According to DFT-r2SCAN, IrNi<sub>3</sub>Y<sub>2</sub>Si<sub>4</sub> (space group P-4m2, #115) has a states at the Fermi level of 0.43 per eV per atom. At the DFT-r2SCAN level, Au<sub>3</sub>TiMg<sub>2</sub> (space group P4/mmm, #123) shows a states at the Fermi level of 0.45 per eV per atom. According to DFT-r2SCAN, Ga<sub>3</sub>CuMg<sub>3</sub>Ge<sub>2</sub> (space group P-62m, #189) has a states at the Fermi level of 0.23 per eV per atom. At the DFT-r2SCAN level, ZrIr5 (space group Cmmm) shows a states at the Fermi level of 0.87 per eV per atom. According to DFT-r2SCAN, Ru<sub>2</sub>FeV (space group Fm-3m, #225) has a states at the Fermi level of 0.29 per eV per atom. According to DFT-r2SCAN, PtGe<sub>2</sub> (platinum digermanide) (space group Pnnm, #58) has a states at the Fermi level of 0.34 per eV per atom. At the r2SCAN+rVV10 level, EuLiCs<sub>2</sub>I<sub>6</sub> (space group Fm-3m, #225) shows a states at the Fermi level of 0.66 per eV per atom. According to DFT-r2SCAN, PtNi<sub>4</sub>W (space group F-43m, #216) has a states at the Fermi level of 0.72 per eV per atom.